First-principles data

crystal  symmetry  case  functional  remark  result
bare C54-TiSi2(001)  -  HfCl4 adsorbed on a full inhibitor layer of butylphosphonic acid (bound by BuPO3H2 → PC4H10O3* + H*; 3.8 per nm²), less one molecule per cell,, 1.57 nm² cell  r²SCAN+rVV10  the slab has a lower form  shortest distance from the molecule's Cl to the surface's Ti 2.47 Å; shortest distance from the molecule's Hf to an inhibitor's O 2.17 Å; height of the precursor's Hf above the undisturbed layer's top heavy atom -4.0 Å; net Bader charge of the adsorbed molecule -0.13 e
(2×1)-reconstructed Si(100) surface with one Si–OH and one Si–H per dimer, all Si–OH on the same side of the row  -  O atom (in a molecule with no bond to the surface; bonded to H and C; accepting an H bond from O, donating an H bond to O) of intact adsorbed MeOH, adsorbed at an areal density of 0.85/nm²  r²SCAN on r²SCAN+rVV10 geometries  -  Bader charge of O (ground state) -1.24 e; Bader charge of O (with the core hole, counting its charge) -0.91 e; adsorbate's gain of Bader electrons with the core hole (which overstates the charge transfer) 0.14
O guest atom in an interstitial hole of the asymmetric 22° (10 -9 -1 7)/(5 -11 6 7) grain boundary of A3 (hcp) Ru  -  site no. 114 of 136 in order of increasing energy from a machine-learning potential, 0.84 solutes per nm²  RPBE  not checked against measurements  segregation energy from its most stable site in bulk Ru (negative if bound) -0.33 eV
amorphous InGaZnO₄ with a low mass density of 4.75 g cm⁻³  -  Zn atom (bonded to 4 O; 2.39 Å from the defect) at interstitial H (charge +1; as a hydroxyl; nearest metals Zn at 2.4 Å, Ga at 2.5 Å, Ga at 2.6 Å, In at 2.8 Å and In at 3.0 Å)  LAK on r²SCAN geometries  such values missed their lab check; a learned potential made the glass; includes a lasting rearrangement of the glass  quadrupole coupling C_Q of ⁶⁷Zn 28.7 MHz
α-cristobalite SiO2(101) with 4.9 NH2 per nm²  -  aniline adsorbed, 1.63 nm² cell, gas at 10 Pa  transition-state theory on ωB97M-V//r²SCAN+rVV10  not checked against measurements; the slab has a lower form; the surface is metastable, as it has a lower form  log10 of the equilibrium fractional coverage by the intact molecule, ignoring reactions (250 °C) -6.5
CCHCHCHCCHC adsorbed on Rh(211)  -  -  r²SCAN+rVV10//rev-vdW-DF2  the same calculation in rev-vdW-DF2 missed its lab check; the slab's lower magnetic state isn't used  formation energy (against CH4(g) and H2(g)) 7.00 eV
gas-phase reaction Hf(MeCp)Cl3 → Hf(MeCp)Cl2 + Cl  -  -  a collision-limit estimate on CCSD(T)//PBE0-D3(BJ)  not checked against measurements  log10 of an upper bound on the high-pressure rate constant in s⁻¹ (200 °C) -36.4; log10 of an upper bound on the high-pressure rate constant in s⁻¹ (300 °C) -27.1; log10 of an upper bound on the high-pressure rate constant in s⁻¹ (400 °C) -20.6
CH₃C(O)₂CC(CH₂)O* → CH₃C(O)O* + CH₂C(C)O* on Mo(111)  -  -  harmonic transition-state theory on optB88-vdW//rev-vdW-DF2  the same calculation in rev-vdW-DF2 missed its lab check on barriers  log10 of the forward rate constant in s⁻¹ (200 °C) 8.1; log10 of the forward rate constant in s⁻¹ (300 °C) 9.1; log10 of the forward rate constant in s⁻¹ (400 °C) 9.8; log10 of the backward rate constant in s⁻¹ (300 °C, per site at unit coverages) 1.4
Si-terminated tetragonal WSi₂(112) surface with one Si atom at 2.5 Å depth replaced by Sn  -  -  rev-vdW-DF2  -  height of Sn above the clean surface's top atoms -2.41 Å; displacement of Sn from the lattice site 0.12 Å; distance from Sn to the nearest Si 2.67 Å; distance from Sn to the nearest W 2.68 Å; Bader charge of Sn 0.23 e; largest displacement of a host atom 0.53 Å
O/TiN(111) (1 ML in bulk-continuation N sites, 1/3 of the O present as OH)  -  C atom (in C5H14AlO; bonded to H, O and 2 C) of reacted AlMe2(OiPr) (turned into C5H14AlO (with H from the slab, on O)), adsorbed at an areal density of 1.08/nm²  r²SCAN ΔSCF on r²SCAN+rVV10 geometries  not checked against measurements; an idealized termination; other products may be lower; the hole is probably overscreened in this small cell  core-level C 1s binding-energy shift (relative to C bonded to H, O and 2 C in gaseous AlMe2(OiPr), after adding the adsorbate-free surface's work function) -0.42 eV; final-state (screening) part of the C 1s shift (relative to C bonded to H, O and 2 C in gaseous AlMe2(OiPr), after adding the adsorbate-free surface's work function) -1.02 eV
Al(C₂H₅)Cl₂* → AlCl₂* + C₂H₅* on Al/Ir-terminated IrAl(110)  -  -  harmonic transition-state theory on r²SCAN+rVV10//rev-vdW-DF2  the same calculation in rev-vdW-DF2 missed its lab check on barriers; an earlier saddle may be higher  log10 of the forward rate constant in s⁻¹ (200 °C) 10.8; log10 of the forward rate constant in s⁻¹ (300 °C) 11.0; log10 of the forward rate constant in s⁻¹ (400 °C) 11.2; log10 of the backward rate constant in s⁻¹ (300 °C, per site at unit coverages) 8.2; log10 of the reaction probability per collision from the gas (300 °C) 0.0
single Ta atom on freestanding pristine monolayer 1T-PtSe₂  -  landing site, 48 atoms in the sheet supercell  r²SCAN+rVV10  the spin state depends on the k-mesh  highest filled level relative to the vacuum (on the atom's side) -4.97 eV; lowest empty level relative to the vacuum (on the atom's side) -4.65 eV
Cl-terminated Si₀.₅Ge₀.₅(100)-(2×1) (one Cl per dimer atom)  -  recoil ejection of GeCl from the surface, kick along the outward normal to the group GeCl as a whole, which has 1 Ge-Ge and 2 Ge-Si bonds to the surface and whose Ge lies 2.07 Å below the highest atom, 1.22 nm² cell at 0 K  HSE06 on r²SCAN geometries  not checked against measurements  frozen-atom removal energy (to take neutral GeCl far away with every atom frozen) 5.30 eV
the gas-phase reaction InCl2(O2CH) → InHCl2 + CO2  -  -  transition-state theory on PBE0-D3(BJ)  not checked against measurements  log10 of the high-pressure rate constant in s⁻¹ (200 °C) -2.9; log10 of the high-pressure rate constant in s⁻¹ (300 °C) 0.0; log10 of the high-pressure rate constant in s⁻¹ (400 °C) 2.1
w-AlN  -  As on the N site, charge +3, spin 1/2, about C1 symmetry, nucleus: Al with 4 N at 1.87 to 1.97 Å, 3.13 Å from the atom with the most spin  r²SCAN on HSE06 geometries  the isotropic part lacks core polarization  isotropic ²⁷Al hyperfine coupling a 10.7 MHz; axial ²⁷Al hyperfine coupling b (A∥ = a + 2b) 1.24 MHz
one iridium atom on an unsupported 1T-TiS₂ monolayer with two sulfur vacancies, one on each side, at the closest possible distance  -  -  RPBE on r²SCAN+rVV10 geometries  not checked against measurements; the empty opening is metastable; assumes that the spin changes freely  barrier to pass through the sheet from where it lands 0.91 eV; barrier to pass through the sheet from its deepest site 1.17 eV
β-Si₃N₄(0001) termination carrying 6.0 NH₂ + 6.0 NH per nm²  -  C atom (in C3H9AlNO; bonded to 3 H and C; one of 2 alike) of the adsorbed product of the step N-AlMe(OiPr)* + NH3 → N-Al(NH2)(OiPr)* + CH4 (earlier: AlMe2(OiPr) monomer binds at N-H and loses Me as CH4), adsorbed at an areal density of 0.67/nm²  r²SCAN ΔSCF on r²SCAN+rVV10 geometries  its lab check passed, but had no case like this; the product may have lower forms  core-level C 1s binding energy (from the vacuum level of the adsorbate-free surface, calibrated to one measured line) 288.78 eV
stepped Ag(100) surface with a single Cu adatom at a close-packed step  -  -  transition-state theory on PBEsol with r²SCAN+rVV10's prefactor  the same calculation in r2SCAN+rVV10 missed its lab check on barriers  rate per path of hopping along the step's foot (25 °C) 71000 s⁻¹; rate per path of hopping along the step's foot (100 °C) 2.6e+06 s⁻¹; rate per path of hopping along the step's foot (250 °C) 1.5e+08 s⁻¹; rate per path of hopping along the step's foot (400 °C) 1.5e+09 s⁻¹
alpha-Al₂O₃  R-3c  Al-vacancy-assisted migration of Al-site Ga, path: the lowest for long-range travel, charge -3  DFT (PBEsol)  not checked against measurements  migration barrier 2.28 eV
LuPtGe  Pnma  structure optimized with r2SCAN, axes chosen so that c > a > b  LAK + Boltzmann transport with a constant relaxation time  the same calculation in r2SCAN missed its lab check on Hall coefficients for a constant mean free path; so anisotropic that a polycrystal's value can lie far from the mean  ordinary weak-field Hall coefficient at 295 K (negative if electron-like) (field along a) 7.36 ×10⁻¹⁰ m³/C; ordinary weak-field Hall coefficient at 295 K (negative if electron-like) (field along b) 1.76 ×10⁻¹⁰ m³/C; ordinary weak-field Hall coefficient at 295 K (negative if electron-like) (field along c) 3.51 ×10⁻¹⁰ m³/C; ordinary weak-field Hall coefficient at 295 K (negative if electron-like) (averaged over directions) 4.21 ×10⁻¹⁰ m³/C
zinc-blende ZnTe  -  Ni on the Zn site  hybrid DFT (HSE06)  this method missed its lab check on levels  emission width at 300 K (electron capture at charge 0) 0.23 eV
Si₄₀O₇₀ model of amorphous SiOₓ with x = 1.75  -  reaction Si-Si + HF → Si-F + H-Si of one molecule with one Si-Si bond, bond with the minimum transition-state energy among those sampled  PBE0-D3(BJ) on r²SCAN+rVV10 geometries  barely checked against measurements; the glass is a bond-switching model; probably about 0.2 eV too low, to judge by coupled cluster on molecules; a higher saddle may lie on the way  activation barrier (from the molecule's lowest state beside the bond) 1.69 eV
wz-ZnO:Li,In with 16.7% Li and 16.7% In as percentages of all cation sites  -  unstressed, disorder represented by a single Zn₃₂Li₈In₈O₄₈ quasirandom cell  hybrid DFT (HSE06)  the same calculation in r2SCAN+rVV10 missed its lab check  optical permittivity perpendicular to c 3.72; optical permittivity along c 3.78
interstitial O₂ molecule in a-InGaZnO of composition In:Ga:Zn = 2:1:1  -  at a site beside a void where it rests at charge 0 as a triplet O2 molecule, with O bonded to In at 2.54 Å, In at 2.57 Å, and O bonded to no metal, Fermi level at the conduction band minimum, against O2 gas  HISS  a learned potential made the glass; not checked against measurements, and a related check on crystals missed; without dispersion; one site in one model; includes a lasting rearrangement of the glass  formation energy (charge -2) -0.98 eV